Relaxed structures from a DFT study of Hf at the Σ5 (210)[001] symmetric tilt grain boundary in bcc Mo

They can include metastable forms and reference structures, such as a clean host or a free molecule. Learned potentials proposed many of the starting structures, and made any amorphous part.

A periodic cell (HfMo145), relaxed in r2SCAN with the first 21 atoms held:
146
Lattice="12.6031 0 0 0 7.0453 0 0 0 26.1918" pbc="T T T"
Mo 9.452 1.679 0
Mo 4.401 1.765 0.131
Mo 6.965 1.769 0.29
Mo 2.405 4.184 1.033
Mo 5.536 4.225 1.046
Mo 8.645 4.182 1.039
Mo 11.814 4.15 1.012
Mo 0.781 6.439 1.406
Mo 10.29 6.401 1.434
Mo 7.126 6.347 1.508
Mo 3.927 6.376 1.476
Mo 11.779 6.347 24.684
Mo 2.375 6.376 24.716
Mo 5.52 6.439 24.786
Mo 8.614 6.401 24.758
Mo 0.765 4.225 25.146
Mo 3.897 4.184 25.158
Mo 7.091 4.15 25.18
Mo 10.26 4.182 25.152
Mo 11.94 1.769 25.902
Mo 1.901 1.765 26.061
Mo 11.819 1.423 2.279
Mo 2.425 1.41 2.369
Mo 8.666 1.395 2.45
Mo 5.532 1.39 2.479
Mo 0.812 3.53 3.032
Mo 10.246 3.53 3.042
Mo 3.974 3.537 3.061
Mo 7.098 3.529 3.078
Mo 2.372 5.668 3.703
Mo 5.529 5.657 3.726
Mo 8.691 5.659 3.722
Mo 11.838 5.673 3.672
Mo 0.799 0.699 4.41
Mo 3.943 0.698 4.434
Mo 7.109 0.695 4.448
Mo 10.273 0.694 4.425
Mo 2.369 2.837 5.141
Mo 11.833 2.839 5.129
Mo 5.526 2.843 5.171
Mo 8.689 2.835 5.163
Mo 0.799 4.939 5.816
Mo 3.944 4.946 5.833
Mo 7.111 4.945 5.842
Mo 10.266 4.938 5.822
Mo 2.357 0.007 6.544
Mo 5.523 0.009 6.546
Mo 11.834 0.007 6.533
Mo 8.703 0.007 6.555
Mo 0.797 2.118 7.238
Mo 10.264 2.116 7.243
Mo 3.942 2.112 7.251
Mo 7.109 2.11 7.252
Mo 2.377 4.225 7.93
Mo 5.527 4.223 7.919
Mo 8.683 4.224 7.932
Mo 11.833 4.227 7.965
Mo 0.811 6.364 8.641
Mo 3.951 6.358 8.648
Mo 7.1 6.36 8.647
Mo 10.249 6.366 8.642
Mo 2.369 1.405 9.376
Mo 5.523 1.407 9.367
Mo 8.682 1.409 9.377
Mo 11.831 1.376 9.401
Mo 0.83 3.49 10.019
Mo 3.971 3.524 10.022
Mo 7.078 3.529 10.018
Mo 10.218 3.497 10.019
Mo 5.524 5.668 10.62
Mo 2.418 5.664 10.697
Mo 8.651 5.668 10.669
Hf 11.836 5.649 10.878
Mo 3.938 0.687 11.62
Mo 7.093 0.702 11.605
Mo 0.84 0.729 11.694
Mo 10.205 0.734 11.68
Mo 5.523 2.842 12.063
Mo 2.413 2.87 12.062
Mo 8.62 2.865 12.064
Mo 11.805 2.873 12.076
Mo 4.301 5.314 12.939
Mo 6.891 5.309 12.856
Mo 9.372 5.313 13.133
Mo 1.813 5.287 13.183
Mo 11.871 5.196 13.534
Mo 3.909 2.891 14.137
Mo 7.088 2.912 14.131
Mo 0.765 2.817 14.152
Mo 10.251 2.831 14.155
Mo 5.511 0.612 14.523
Mo 8.611 0.662 14.55
Mo 2.388 0.672 14.554
Mo 11.786 0.709 14.581
Mo 7.102 5.638 15.412
Mo 3.878 5.642 15.457
Mo 0.782 5.666 15.579
Mo 10.223 5.664 15.569
Mo 2.332 3.515 16.166
Mo 5.494 3.524 16.152
Mo 8.659 3.52 16.162
Mo 11.804 3.515 16.198
Mo 0.772 1.398 16.826
Mo 3.929 1.386 16.802
Mo 7.067 1.385 16.791
Mo 10.216 1.395 16.828
Mo 2.363 6.357 17.54
Mo 5.501 6.354 17.524
Mo 8.63 6.357 17.541
Mo 11.796 6.36 17.554
Mo 3.93 4.218 18.247
Mo 7.069 4.218 18.247
Mo 0.776 4.214 18.272
Mo 10.216 4.217 18.272
Mo 2.356 2.109 18.938
Mo 5.499 2.113 18.938
Mo 8.636 2.112 18.939
Mo 11.794 2.106 18.95
Mo 0.78 0.004 19.649
Mo 3.936 0.004 19.646
Mo 7.063 0.005 19.655
Mo 10.203 0.004 19.655
Mo 2.358 4.943 20.359
Mo 5.5 4.939 20.367
Mo 8.636 4.94 20.367
Mo 11.795 4.945 20.353
Mo 0.773 2.837 21.023
Mo 3.927 2.835 21.047
Mo 10.211 2.835 21.037
Mo 7.065 2.836 21.065
Mo 11.794 0.694 21.744
Mo 2.358 0.697 21.754
Mo 5.499 0.7 21.778
Mo 8.629 0.696 21.768
Mo 0.775 5.656 22.467
Mo 3.928 5.668 22.49
Mo 7.066 5.674 22.518
Mo 10.214 5.657 22.479
Mo 2.332 3.535 23.129
Mo 8.659 3.531 23.148
Mo 11.811 3.526 23.113
Mo 5.491 3.533 23.155
Mo 0.769 1.386 23.717
Mo 10.235 1.397 23.744
Mo 3.875 1.408 23.822
Mo 7.079 1.424 23.915

A slab (HfMo145), relaxed in r2SCAN with the first 21 atoms held:
146
Lattice="12.6031 0 0 0 7.0453 0 0 0 38.36" pbc="T T F"
Mo 2.376 6.385 17.696
Mo 5.518 6.445 17.735
Mo 8.611 6.407 17.716
Mo 11.773 6.369 17.674
Mo 0.765 4.234 18.107
Mo 3.894 4.19 18.112
Mo 7.087 4.167 18.13
Mo 10.257 4.192 18.113
Mo 11.947 1.785 18.876
Mo 1.913 1.766 19.008
Mo 9.458 1.677 19.153
Mo 4.397 1.759 19.28
Mo 6.964 1.787 19.431
Mo 2.398 4.194 20.187
Mo 5.528 4.236 20.19
Mo 8.638 4.195 20.188
Mo 11.805 4.174 20.171
Mo 0.776 6.447 20.563
Mo 3.915 6.391 20.597
Mo 7.118 6.372 20.633
Mo 10.282 6.41 20.575
Mo 5.481 4.864 6.501
Mo 8.651 4.862 6.497
Mo 0.768 2.692 7.139
Mo 3.972 2.866 7.113
Mo 7.067 2.871 7.06
Mo 10.162 2.868 7.109
Mo 2.329 0.793 7.702
Mo 5.486 0.787 7.721
Mo 8.65 0.786 7.717
Mo 11.809 0.794 7.699
Mo 7.067 5.639 8.32
Mo 3.934 5.657 8.335
Mo 10.203 5.659 8.33
Mo 0.767 5.75 8.42
Mo 2.341 3.553 9.048
Mo 11.796 3.555 9.044
Mo 5.494 3.531 9.12
Mo 8.642 3.53 9.116
Mo 0.768 1.428 9.794
Mo 3.904 1.417 9.778
Mo 7.067 1.398 9.782
Mo 10.232 1.417 9.771
Mo 2.332 6.35 10.459
Mo 5.479 6.35 10.503
Mo 8.656 6.35 10.497
Mo 11.806 6.35 10.455
Mo 0.767 4.24 11.177
Mo 3.912 4.248 11.189
Mo 10.224 4.249 11.18
Mo 7.067 4.251 11.216
Mo 2.347 2.129 11.891
Mo 5.497 2.129 11.915
Mo 8.637 2.128 11.91
Mo 11.792 2.128 11.886
Mo 0.77 0.018 12.575
Mo 3.926 0.021 12.604
Mo 7.066 0.027 12.628
Mo 10.209 0.021 12.59
Mo 2.347 4.964 13.305
Mo 5.496 4.954 13.329
Mo 8.637 4.955 13.322
Mo 11.793 4.964 13.295
Mo 0.768 2.857 13.96
Mo 3.921 2.855 13.999
Mo 7.067 2.85 14.026
Mo 10.214 2.857 13.978
Mo 2.351 0.713 14.714
Mo 5.496 0.711 14.736
Mo 8.633 0.708 14.725
Mo 11.792 0.713 14.699
Mo 0.769 5.675 15.411
Mo 3.923 5.681 15.441
Mo 10.214 5.675 15.427
Mo 7.066 5.685 15.47
Mo 5.486 3.545 16.111
Mo 8.659 3.547 16.102
Mo 2.324 3.555 16.085
Mo 11.808 3.551 16.071
Mo 0.764 1.407 16.666
Mo 10.239 1.411 16.7
Mo 3.874 1.421 16.77
Mo 7.082 1.432 16.866
Mo 11.809 1.436 21.441
Mo 2.418 1.423 21.522
Mo 5.529 1.409 21.632
Mo 8.657 1.414 21.604
Mo 0.803 3.544 22.18
Mo 7.088 3.549 22.228
Mo 3.968 3.559 22.217
Mo 10.234 3.554 22.201
Mo 11.829 5.688 22.834
Mo 2.368 5.683 22.858
Mo 5.524 5.678 22.882
Mo 8.678 5.679 22.871
Mo 0.795 0.717 23.565
Mo 3.94 0.713 23.582
Mo 7.102 0.716 23.606
Mo 10.262 0.71 23.57
Mo 2.37 2.855 24.295
Mo 5.525 2.865 24.337
Mo 8.678 2.861 24.322
Mo 11.829 2.854 24.276
Mo 0.795 4.952 24.96
Mo 3.943 4.968 25
Mo 7.102 4.963 24.994
Mo 10.257 4.963 24.99
Mo 2.364 0.029 25.693
Mo 5.522 0.026 25.716
Mo 8.684 0.025 25.709
Mo 11.833 0.029 25.679
Mo 0.797 2.146 26.401
Mo 3.942 2.122 26.399
Mo 7.102 2.133 26.419
Mo 10.258 2.121 26.394
Mo 2.371 4.253 27.094
Mo 5.527 4.251 27.121
Mo 8.675 4.25 27.114
Mo 11.828 4.252 27.087
Mo 7.101 6.342 27.834
Mo 0.797 6.359 27.767
Mo 3.954 6.358 27.84
Mo 10.246 6.357 27.833
Mo 2.375 1.425 28.524
Mo 5.532 1.426 28.533
Mo 8.671 1.425 28.528
Mo 11.825 1.424 28.518
Mo 3.953 3.527 29.183
Mo 10.248 3.526 29.178
Mo 0.799 3.572 29.243
Mo 7.101 3.572 29.246
Mo 2.395 5.671 29.928
Mo 11.806 5.67 29.925
Mo 5.543 5.682 29.954
Mo 8.658 5.681 29.951
Mo 0.799 0.732 30.577
Mo 3.955 0.846 30.627
Mo 7.1 0.777 30.564
Mo 10.245 0.844 30.621
Mo 5.497 2.844 31.211
Mo 8.705 2.843 31.208
Mo 2.364 2.841 31.262
Mo 11.836 2.839 31.259
Mo 3.891 4.833 31.785
Mo 10.311 4.832 31.781
Hf 0.796 5.061 32.087

A slab (HfMo145), relaxed in r2SCAN with the first 21 atoms held:
146
Lattice="12.6031 0 0 0 7.0453 0 0 0 38.36" pbc="T T F"
Mo 2.376 6.385 17.696
Mo 5.518 6.445 17.735
Mo 8.611 6.407 17.716
Mo 11.773 6.369 17.674
Mo 0.765 4.234 18.107
Mo 3.894 4.19 18.112
Mo 7.087 4.167 18.13
Mo 10.257 4.192 18.113
Mo 11.947 1.785 18.876
Mo 1.913 1.766 19.008
Mo 9.458 1.677 19.153
Mo 4.397 1.759 19.28
Mo 6.964 1.787 19.431
Mo 2.398 4.194 20.187
Mo 5.528 4.236 20.19
Mo 8.638 4.195 20.188
Mo 11.805 4.174 20.171
Mo 0.776 6.447 20.563
Mo 3.915 6.391 20.597
Mo 7.118 6.372 20.633
Mo 10.282 6.41 20.575
Mo 5.477 4.855 6.499
Mo 8.654 4.854 6.496
Hf 0.768 2.941 6.924
Mo 3.97 2.841 7.134
Mo 10.164 2.843 7.13
Mo 7.067 2.867 7.053
Mo 2.37 0.739 7.721
Mo 11.766 0.741 7.718
Mo 5.514 0.781 7.705
Mo 8.621 0.781 7.701
Mo 7.067 5.636 8.322
Mo 3.925 5.681 8.316
Mo 10.211 5.683 8.311
Mo 0.767 5.74 8.412
Mo 5.504 3.515 9.122
Mo 8.631 3.515 9.118
Mo 2.359 3.572 9.086
Mo 11.778 3.574 9.082
Mo 0.767 1.46 9.727
Mo 3.902 1.406 9.782
Mo 7.067 1.4 9.784
Mo 10.233 1.407 9.775
Mo 5.476 6.346 10.498
Mo 8.659 6.346 10.493
Mo 2.331 6.361 10.475
Mo 11.807 6.362 10.471
Mo 7.067 4.248 11.215
Mo 0.767 4.252 11.182
Mo 3.905 4.251 11.18
Mo 10.232 4.252 11.171
Mo 2.345 2.128 11.895
Mo 5.497 2.123 11.919
Mo 8.637 2.122 11.914
Mo 11.793 2.127 11.889
Mo 0.77 0.029 12.565
Mo 3.925 0.018 12.6
Mo 7.065 0.027 12.623
Mo 10.209 0.018 12.587
Mo 2.345 4.963 13.306
Mo 5.496 4.952 13.335
Mo 8.637 4.954 13.328
Mo 11.794 4.963 13.296
Mo 7.066 2.847 14.025
Mo 0.768 2.86 13.958
Mo 3.919 2.855 13.992
Mo 10.216 2.857 13.971
Mo 2.351 0.712 14.715
Mo 5.497 0.71 14.74
Mo 8.631 0.707 14.729
Mo 11.792 0.711 14.7
Mo 0.769 5.678 15.409
Mo 3.925 5.68 15.44
Mo 10.212 5.675 15.426
Mo 7.065 5.682 15.465
Mo 5.487 3.542 16.117
Mo 8.659 3.544 16.108
Mo 2.324 3.556 16.085
Mo 11.808 3.552 16.071
Mo 0.764 1.407 16.666
Mo 10.24 1.413 16.698
Mo 3.874 1.422 16.767
Mo 7.083 1.429 16.859
Mo 11.807 1.437 21.444
Mo 2.417 1.424 21.524
Mo 5.529 1.411 21.632
Mo 8.655 1.416 21.605
Mo 0.802 3.545 22.18
Mo 3.968 3.559 22.212
Mo 7.088 3.551 22.226
Mo 10.234 3.554 22.195
Mo 11.829 5.689 22.835
Mo 2.368 5.684 22.859
Mo 5.521 5.679 22.888
Mo 8.68 5.68 22.877
Mo 0.795 0.714 23.564
Mo 3.94 0.715 23.581
Mo 7.102 0.717 23.604
Mo 10.263 0.712 23.569
Mo 2.37 2.858 24.297
Mo 5.523 2.866 24.341
Mo 8.68 2.862 24.326
Mo 11.828 2.857 24.279
Mo 0.795 4.95 24.959
Mo 3.942 4.967 24.992
Mo 7.102 4.965 24.992
Mo 10.258 4.962 24.981
Mo 2.364 0.032 25.695
Mo 5.522 0.029 25.722
Mo 8.683 0.028 25.714
Mo 11.832 0.032 25.681
Mo 0.797 2.138 26.387
Mo 3.942 2.127 26.401
Mo 7.102 2.135 26.417
Mo 10.257 2.126 26.394
Mo 2.372 4.258 27.099
Mo 5.53 4.258 27.124
Mo 8.672 4.256 27.118
Mo 11.826 4.256 27.092
Mo 7.101 6.349 27.823
Mo 0.797 6.351 27.771
Mo 3.958 6.355 27.829
Mo 10.242 6.354 27.821
Mo 2.376 1.412 28.536
Mo 5.536 1.429 28.535
Mo 8.666 1.428 28.53
Mo 11.823 1.411 28.531
Mo 0.798 3.536 29.182
Mo 3.951 3.531 29.197
Mo 10.249 3.53 29.192
Mo 7.1 3.573 29.246
Mo 2.379 5.66 29.972
Mo 5.527 5.703 29.957
Mo 8.673 5.702 29.953
Mo 11.821 5.658 29.968
Mo 0.798 0.774 30.572
Mo 3.968 0.808 30.61
Mo 7.1 0.771 30.574
Mo 10.232 0.808 30.604
Mo 5.474 2.877 31.192
Mo 8.727 2.876 31.189
Mo 2.352 2.888 31.272
Mo 11.847 2.886 31.269
Mo 3.91 4.897 31.801
Mo 10.29 4.898 31.797
Mo 0.796 4.781 31.854

A slab (HfMo145), relaxed in r2SCAN with the first 21 atoms held:
146
Lattice="12.6031 0 0 0 7.0453 0 0 0 38.36" pbc="T T F"
Mo 2.376 6.385 17.696
Mo 5.518 6.445 17.735
Mo 8.611 6.407 17.716
Mo 11.773 6.369 17.674
Mo 0.765 4.234 18.107
Mo 3.894 4.19 18.112
Mo 7.087 4.167 18.13
Mo 10.257 4.192 18.113
Mo 11.947 1.785 18.876
Mo 1.913 1.766 19.008
Mo 9.458 1.677 19.153
Mo 4.397 1.759 19.28
Mo 6.964 1.787 19.431
Mo 2.398 4.194 20.187
Mo 5.528 4.236 20.19
Mo 8.638 4.195 20.188
Mo 11.805 4.174 20.171
Mo 0.776 6.447 20.563
Mo 3.915 6.391 20.597
Mo 7.118 6.372 20.633
Mo 10.282 6.41 20.575
Mo 5.481 4.865 6.501
Mo 8.65 4.863 6.497
Mo 0.767 2.695 7.139
Mo 3.971 2.868 7.113
Mo 7.067 2.872 7.06
Mo 10.161 2.87 7.109
Mo 2.328 0.794 7.703
Mo 5.485 0.789 7.721
Mo 8.649 0.788 7.717
Mo 11.809 0.796 7.7
Mo 7.066 5.641 8.32
Mo 3.933 5.659 8.335
Mo 10.202 5.661 8.33
Mo 0.767 5.752 8.42
Mo 2.34 3.555 9.048
Mo 11.795 3.556 9.044
Mo 5.493 3.533 9.12
Mo 8.641 3.532 9.116
Mo 0.767 1.43 9.794
Mo 3.904 1.418 9.778
Mo 7.067 1.4 9.782
Mo 10.231 1.419 9.771
Mo 2.331 6.351 10.46
Mo 5.479 6.352 10.503
Mo 8.655 6.352 10.497
Mo 11.806 6.352 10.455
Mo 0.767 4.242 11.177
Mo 3.911 4.25 11.189
Mo 7.066 4.252 11.216
Mo 10.224 4.251 11.18
Mo 2.346 2.13 11.891
Mo 5.497 2.13 11.915
Mo 8.636 2.129 11.91
Mo 11.791 2.129 11.886
Mo 0.77 0.019 12.575
Mo 3.926 0.022 12.604
Mo 7.065 0.028 12.629
Mo 10.208 0.022 12.59
Mo 2.346 4.965 13.306
Mo 5.496 4.955 13.329
Mo 8.637 4.956 13.322
Mo 11.792 4.965 13.296
Mo 0.768 2.858 13.96
Mo 3.92 2.856 13.999
Mo 7.066 2.851 14.027
Mo 10.214 2.858 13.978
Mo 2.351 0.714 14.714
Mo 5.495 0.712 14.736
Mo 8.632 0.709 14.724
Mo 11.792 0.713 14.699
Mo 0.769 5.676 15.411
Mo 3.923 5.681 15.441
Mo 10.214 5.676 15.427
Mo 7.065 5.686 15.47
Mo 5.486 3.545 16.111
Mo 8.659 3.547 16.102
Mo 2.324 3.555 16.085
Mo 11.808 3.551 16.071
Mo 0.764 1.407 16.666
Mo 10.239 1.412 16.7
Mo 3.875 1.421 16.77
Mo 7.082 1.432 16.865
Mo 11.808 1.436 21.441
Mo 2.416 1.423 21.521
Mo 5.528 1.409 21.632
Mo 8.656 1.413 21.603
Mo 0.802 3.544 22.184
Mo 3.967 3.556 22.215
Mo 7.088 3.551 22.229
Mo 10.234 3.552 22.195
Mo 11.829 5.687 22.834
Mo 2.369 5.683 22.854
Mo 5.519 5.677 22.883
Mo 8.68 5.678 22.875
Mo 0.795 0.712 23.564
Mo 3.939 0.712 23.583
Mo 7.1 0.714 23.603
Mo 10.262 0.712 23.57
Mo 2.369 2.855 24.294
Mo 5.521 2.864 24.335
Mo 8.678 2.857 24.323
Mo 11.827 2.853 24.277
Mo 0.794 4.95 24.967
Mo 3.943 4.963 24.993
Mo 7.103 4.962 24.998
Mo 10.257 4.959 24.981
Mo 2.366 0.028 25.692
Mo 5.522 0.025 25.714
Mo 8.684 0.023 25.714
Mo 11.832 0.026 25.68
Mo 0.795 2.131 26.391
Mo 3.942 2.123 26.399
Mo 7.103 2.13 26.416
Mo 10.256 2.13 26.402
Mo 8.675 4.249 27.109
Mo 11.822 4.247 27.091
Mo 2.369 4.25 27.097
Mo 5.529 4.25 27.122
Mo 0.786 6.346 27.785
Mo 3.955 6.347 27.833
Mo 7.107 6.346 27.827
Mo 10.244 6.354 27.811
Mo 2.371 1.409 28.537
Mo 5.536 1.422 28.53
Mo 8.669 1.432 28.514
Mo 11.823 1.421 28.522
Mo 0.804 3.532 29.179
Mo 3.951 3.528 29.191
Mo 7.095 3.561 29.243
Mo 10.248 3.553 29.246
Mo 8.657 5.702 29.904
Mo 11.854 5.664 29.927
Mo 2.397 5.651 29.971
Mo 5.522 5.679 29.96
Mo 0.801 0.798 30.576
Mo 3.974 0.805 30.602
Mo 7.108 0.789 30.576
Mo 10.239 0.772 30.597
Mo 8.684 2.784 31.19
Mo 5.479 2.857 31.198
Mo 11.844 2.838 31.277
Mo 2.374 2.882 31.275
Mo 0.764 4.756 31.841
Mo 3.913 4.879 31.801
Hf 10.278 5.035 32.019

A slab (HfMo145), relaxed in r2SCAN with the first 21 atoms held:
146
Lattice="12.6031 0 0 0 7.0453 0 0 0 38.36" pbc="T T F"
Mo 2.376 6.385 17.696
Mo 5.518 6.445 17.735
Mo 8.611 6.407 17.716
Mo 11.773 6.369 17.674
Mo 0.765 4.234 18.107
Mo 3.894 4.19 18.112
Mo 7.087 4.167 18.13
Mo 10.257 4.192 18.113
Mo 11.947 1.785 18.876
Mo 1.913 1.766 19.008
Mo 9.458 1.677 19.153
Mo 4.397 1.759 19.28
Mo 6.964 1.787 19.431
Mo 2.398 4.194 20.187
Mo 5.528 4.236 20.19
Mo 8.638 4.195 20.188
Mo 11.805 4.174 20.171
Mo 0.776 6.447 20.563
Mo 3.915 6.391 20.597
Mo 7.118 6.372 20.633
Mo 10.282 6.41 20.575
Mo 5.482 4.864 6.501
Mo 8.652 4.862 6.497
Mo 0.768 2.692 7.138
Mo 3.972 2.866 7.113
Mo 7.068 2.871 7.06
Mo 10.163 2.869 7.109
Mo 2.329 0.794 7.702
Mo 5.487 0.787 7.721
Mo 8.65 0.787 7.716
Mo 11.81 0.795 7.699
Mo 7.068 5.639 8.32
Mo 3.934 5.658 8.335
Mo 10.203 5.659 8.33
Mo 0.768 5.751 8.42
Mo 2.341 3.554 9.048
Mo 11.796 3.555 9.044
Mo 5.494 3.531 9.12
Mo 8.642 3.531 9.116
Mo 0.768 1.429 9.794
Mo 3.904 1.417 9.777
Mo 7.068 1.399 9.782
Mo 10.232 1.418 9.771
Mo 2.332 6.35 10.459
Mo 5.479 6.351 10.503
Mo 8.656 6.351 10.497
Mo 11.807 6.351 10.455
Mo 0.768 4.241 11.177
Mo 3.912 4.249 11.189
Mo 10.225 4.249 11.18
Mo 7.067 4.251 11.216
Mo 2.347 2.129 11.891
Mo 5.497 2.129 11.915
Mo 8.637 2.128 11.91
Mo 11.792 2.128 11.885
Mo 0.77 0.018 12.575
Mo 3.926 0.022 12.603
Mo 7.066 0.027 12.628
Mo 10.209 0.021 12.59
Mo 2.347 4.964 13.305
Mo 5.496 4.954 13.329
Mo 8.637 4.955 13.322
Mo 11.793 4.964 13.295
Mo 0.768 2.857 13.96
Mo 3.921 2.855 13.999
Mo 7.067 2.85 14.027
Mo 10.214 2.857 13.978
Mo 2.351 0.713 14.714
Mo 5.496 0.711 14.736
Mo 8.633 0.708 14.725
Mo 11.792 0.713 14.699
Mo 0.769 5.675 15.411
Mo 3.924 5.681 15.441
Mo 10.214 5.675 15.427
Mo 7.066 5.685 15.47
Mo 5.486 3.545 16.111
Mo 8.66 3.546 16.102
Mo 2.324 3.555 16.085
Mo 11.808 3.551 16.071
Mo 0.764 1.406 16.666
Mo 10.239 1.411 16.7
Mo 3.874 1.421 16.77
Mo 7.082 1.432 16.865
Mo 11.81 1.436 21.436
Mo 2.417 1.423 21.518
Mo 5.529 1.408 21.634
Mo 8.657 1.413 21.606
Mo 0.802 3.545 22.183
Mo 3.968 3.556 22.212
Mo 7.088 3.55 22.229
Mo 10.235 3.552 22.196
Mo 11.829 5.69 22.83
Mo 2.369 5.685 22.855
Mo 5.522 5.675 22.889
Mo 8.679 5.676 22.878
Mo 0.795 0.713 23.56
Mo 3.942 0.714 23.589
Mo 7.102 0.713 23.606
Mo 10.26 0.712 23.577
Mo 2.37 2.855 24.288
Mo 5.525 2.859 24.343
Mo 8.677 2.855 24.329
Mo 11.828 2.853 24.27
Mo 0.795 4.953 24.957
Mo 3.945 4.962 24.992
Mo 7.101 4.963 25.002
Mo 10.254 4.957 24.981
Mo 2.365 0.028 25.689
Mo 5.525 0.025 25.725
Mo 8.68 0.024 25.718
Mo 11.83 0.028 25.674
Mo 0.797 2.139 26.382
Mo 3.948 2.127 26.412
Mo 7.101 2.132 26.426
Mo 10.251 2.126 26.406
Mo 8.667 4.25 27.107
Mo 2.375 4.253 27.092
Mo 5.534 4.251 27.114
Mo 11.823 4.252 27.084
Mo 0.796 6.359 27.764
Mo 3.951 6.355 27.817
Mo 10.248 6.353 27.809
Mo 7.1 6.363 27.874
Mo 2.366 1.406 28.529
Mo 5.519 1.434 28.542
Mo 8.682 1.434 28.536
Mo 11.832 1.405 28.523
Mo 0.798 3.543 29.173
Mo 3.947 3.545 29.198
Mo 10.253 3.545 29.192
Mo 7.1 3.526 29.273
Mo 5.476 5.648 29.913
Mo 8.725 5.648 29.908
Mo 2.364 5.661 29.96
Mo 11.835 5.659 29.956
Mo 0.798 0.782 30.57
Mo 3.974 0.821 30.598
Mo 10.225 0.82 30.592
Hf 7.101 0.694 30.89
Mo 5.432 2.953 31.236
Mo 8.769 2.952 31.233
Mo 2.341 2.885 31.259
Mo 11.857 2.883 31.256
Mo 3.886 4.938 31.8
Mo 10.313 4.941 31.795
Mo 0.795 4.778 31.859

A slab (HfMo145), relaxed in r2SCAN with the first 21 atoms held:
146
Lattice="12.6031 0 0 0 7.0453 0 0 0 38.36" pbc="T T F"
Mo 2.376 6.385 17.696
Mo 5.518 6.445 17.735
Mo 8.611 6.407 17.716
Mo 11.773 6.369 17.674
Mo 0.765 4.234 18.107
Mo 3.894 4.19 18.112
Mo 7.087 4.167 18.13
Mo 10.257 4.192 18.113
Mo 11.947 1.785 18.876
Mo 1.913 1.766 19.008
Mo 9.458 1.677 19.153
Mo 4.397 1.759 19.28
Mo 6.964 1.787 19.431
Mo 2.398 4.194 20.187
Mo 5.528 4.236 20.19
Mo 8.638 4.195 20.188
Mo 11.805 4.174 20.171
Mo 0.776 6.447 20.563
Mo 3.915 6.391 20.597
Mo 7.118 6.372 20.633
Mo 10.282 6.41 20.575
Mo 5.496 4.913 6.509
Mo 8.639 4.91 6.506
Mo 0.768 2.662 7.127
Mo 3.974 2.9 7.114
Mo 7.069 2.88 7.069
Mo 10.162 2.902 7.11
Mo 2.399 0.846 7.642
Mo 11.741 0.847 7.639
Mo 5.508 0.809 7.717
Mo 8.63 0.809 7.713
Hf 0.769 5.645 8.098
Mo 7.068 5.658 8.333
Mo 3.936 5.689 8.357
Mo 10.203 5.69 8.352
Mo 2.368 3.519 9.082
Mo 5.501 3.543 9.122
Mo 8.637 3.542 9.118
Mo 11.771 3.519 9.078
Mo 0.769 1.376 9.773
Mo 3.907 1.433 9.779
Mo 7.069 1.414 9.788
Mo 10.232 1.434 9.772
Mo 2.347 6.359 10.464
Mo 5.492 6.358 10.508
Mo 8.646 6.358 10.503
Mo 11.793 6.359 10.459
Mo 0.768 4.254 11.137
Mo 3.918 4.252 11.2
Mo 7.068 4.258 11.22
Mo 10.22 4.253 11.19
Mo 2.342 2.13 11.896
Mo 5.495 2.132 11.919
Mo 8.641 2.131 11.914
Mo 11.799 2.128 11.89
Mo 0.771 0.016 12.572
Mo 3.918 0.024 12.592
Mo 7.067 0.032 12.632
Mo 10.219 0.024 12.579
Mo 2.347 4.961 13.305
Mo 5.495 4.956 13.333
Mo 8.64 4.957 13.326
Mo 11.794 4.961 13.295
Mo 0.769 2.859 13.951
Mo 3.92 2.852 13.997
Mo 7.068 2.856 14.026
Mo 10.217 2.854 13.976
Mo 2.35 0.711 14.71
Mo 5.496 0.712 14.742
Mo 8.634 0.709 14.731
Mo 11.795 0.711 14.696
Mo 0.77 5.674 15.408
Mo 3.922 5.681 15.433
Mo 10.217 5.676 15.419
Mo 7.066 5.686 15.47
Mo 5.487 3.546 16.116
Mo 8.66 3.548 16.107
Mo 2.325 3.554 16.086
Mo 11.809 3.55 16.072
Mo 0.765 1.408 16.663
Mo 10.241 1.411 16.7
Mo 3.876 1.42 16.77
Mo 7.083 1.433 16.858
Mo 11.808 1.437 21.444
Mo 2.418 1.424 21.523
Mo 5.529 1.412 21.633
Mo 8.655 1.417 21.605
Mo 0.802 3.545 22.181
Mo 3.968 3.559 22.212
Mo 7.088 3.553 22.226
Mo 10.234 3.554 22.195
Mo 11.829 5.69 22.836
Mo 2.368 5.685 22.859
Mo 5.522 5.68 22.887
Mo 8.68 5.681 22.877
Mo 0.795 0.714 23.564
Mo 3.939 0.715 23.582
Mo 7.102 0.717 23.604
Mo 10.263 0.713 23.569
Mo 2.37 2.859 24.297
Mo 5.523 2.867 24.341
Mo 8.68 2.863 24.327
Mo 11.829 2.857 24.279
Mo 0.795 4.952 24.959
Mo 3.942 4.968 24.992
Mo 7.102 4.966 24.993
Mo 10.258 4.963 24.981
Mo 2.364 0.033 25.695
Mo 5.522 0.03 25.722
Mo 8.683 0.029 25.715
Mo 11.832 0.033 25.681
Mo 0.797 2.139 26.387
Mo 3.942 2.128 26.401
Mo 7.102 2.136 26.417
Mo 10.257 2.127 26.395
Mo 2.372 4.259 27.1
Mo 5.53 4.259 27.125
Mo 8.672 4.258 27.118
Mo 11.826 4.257 27.092
Mo 0.797 6.353 27.771
Mo 3.958 6.357 27.829
Mo 7.101 6.351 27.824
Mo 10.242 6.355 27.822
Mo 2.376 1.414 28.536
Mo 5.536 1.431 28.535
Mo 8.666 1.43 28.53
Mo 11.823 1.412 28.531
Mo 0.798 3.538 29.182
Mo 3.951 3.532 29.197
Mo 10.249 3.532 29.192
Mo 7.1 3.574 29.246
Mo 2.379 5.662 29.971
Mo 5.527 5.705 29.957
Mo 8.673 5.704 29.953
Mo 11.821 5.66 29.968
Mo 0.798 0.776 30.572
Mo 3.968 0.81 30.61
Mo 7.1 0.773 30.574
Mo 10.232 0.809 30.604
Mo 5.474 2.879 31.192
Mo 8.727 2.878 31.19
Mo 2.352 2.89 31.272
Mo 11.847 2.888 31.269
Mo 3.909 4.899 31.801
Mo 10.291 4.9 31.797
Mo 0.795 4.782 31.854
